Computed values

Compound, Symmetry, Case, Functional, Remark, Result
YNiZn11, P-1, -, OFR2, -, electronic density of states near the Fermi level (within about 0.4 eV) 0.363 states/eV per atom
Y6As2PS3, P-1, "neutral Y monovacancy (next to 3 As and 3 S), 36-atom supercell", HSE06 hybrid DFT, -, electronic density of states near the Fermi level (within about 0.4 eV) 0.232 states/eV per atom
Ta3Nb3In2, I4mm, -, optB88-vdW, -, electronic density of states near the Fermi level (within about 0.4 eV) 0.659 states/eV per atom; ΔE_mix vs. P4/mmm Ta3In and P4/mmm Nb3In -11.02 meV/atom
MnCo2Sn, Fm-3m, "Zn substituting for Mn, 1 in 8", r2SCAN meta-GGA, -, electronic density of states near the Fermi level (within about 0.4 eV) 0.553 states/eV per atom; spin polarization around the Fermi energy -10.84 %; total magnetization of the cell 39 Bohr magnetons; highest spin magnetic moment among all atomic sites 3.514 Bohr magnetons
CaPtGa5, P4/mmm, "Zn substituting for Ga (12-fold site), 1 in 20", DFT-LDA, -, electronic density of states near the Fermi level (within about 0.4 eV) 0.306 states/eV per atom
IrB, Cmcm, -, HSE06 hybrid DFT, -, electronic density of states near the Fermi level (within about 0.4 eV) 0.079 states/eV per atom
Hf3Zr3Ga2O2, Cm, -, HSEsol+SOC, -, electronic density of states near the Fermi level (within about 0.4 eV) 0.403 states/eV per atom
Ba2Mg6Sn3, P31m, "Cd-for-Mg substitution (7-fold site), 1 out of 18", AM05, -, electronic density of states near the Fermi level (within about 0.4 eV) 0.375 states/eV per atom
VIrCoAl, F-43m, "neutral Al vacancy, 32-atom cell", r2SCAN meta-GGA, -, electronic density of states near the Fermi level (within about 0.4 eV) 0.429 states/eV per atom; total magnetization of the cell 12.99 Bohr magnetons; highest spin magnetic moment among all atomic sites 1.523 Bohr magnetons
TaRh2Ni, P4/mmm, "neutral H interstitial, 32-atom supercell", HSE06 hybrid DFT, -, electronic density of states near the Fermi level (within about 0.4 eV) 0.504 states/eV per atom
HfAuCu4, F-43m, -, HISS, -, electronic density of states near the Fermi level (within about 0.4 eV) 0.324 states/eV per atom
Ba2Pt4NiGe3, P-4m2, -, r2SCAN+rVV10, -, electronic density of states near the Fermi level (within about 0.4 eV) 0.719 states/eV per atom
L12 PdCu3, Pm-3m, -, r2SCAN+rVV10, -, electronic density of states near the Fermi level (within about 0.4 eV) 0.363 states/eV per atom
Sc5Ga2Te, Fmmm, -, AM05, -, electronic density of states near the Fermi level (within about 0.4 eV) 1.230 states/eV per atom
W3Ni2N, P4_132, "P-for-N substitution, 1 out of 4", DFT (PBEsol), -, electronic density of states near the Fermi level (within about 0.4 eV) 0.609 states/eV per atom
Zr2Si2TeSe, P4mm, "As substituting for Si, 1 in 8", r2SCAN+rVV10, -, electronic density of states near the Fermi level (within about 0.4 eV) 0.232 states/eV per atom
La6RhZn2, P-62m, -, DFT (PBEsol), -, electronic density of states near the Fermi level (within about 0.4 eV) 1.219 states/eV per atom
Ni2AuSn4, R-3m, "Zn-for-Ni substitution, 1 out of 8", r2SCAN+rVV10, -, electronic density of states near the Fermi level (within about 0.4 eV) 0.358 states/eV per atom
YPtCuGa2, P4/nmm, "Al-for-Pt substitution, 1 out of 6", HSE06 hybrid DFT, -, electronic density of states near the Fermi level (within about 0.4 eV) 0.386 states/eV per atom
AlBiS2, C2/m, "Pb-for-Al substitution, 1 out of 8", HISS, doubtful, electronic density of states near the Fermi level (within about 0.4 eV) 0.119 states/eV per atom
TiTa2W5, I4/mmm, "neutral Ti monovacancy, 32-atom supercell", r2SCAN meta-GGA, -, electronic density of states near the Fermi level (within about 0.4 eV) 0.736 states/eV per atom
TiSi2, P3_212, "Ge-for-Ti substitution, 1 out of 9", rMS-RPBEl, -, electronic density of states near the Fermi level (within about 0.4 eV) 0.398 states/eV per atom
BaCuSi, P2_13, -, r2SCAN+SOC, -, electronic density of states near the Fermi level (within about 0.4 eV) 0.535 states/eV per atom
TaCo6Al, P-6m2, "neutral antisite Al on the Co sublattice (site 2 of 2), 24-atom supercell", r2SCAN+rVV10, -, electronic density of states near the Fermi level (within about 0.4 eV) 0.779 states/eV per atom; spin polarization around the Fermi energy -53.93 %; total magnetization of the cell 17.12 Bohr magnetons; highest spin magnetic moment among all atomic sites 1.461 Bohr magnetons